Calculated properties

* Ti4ZnRh [P4/nmm], at 4 GPa: r²SCAN relative volume change -2.591 %
* Fe₃Ni₅ [P4/mmm], under an applied pressure of 9 GPa: r²SCAN relative volume change -3.939 %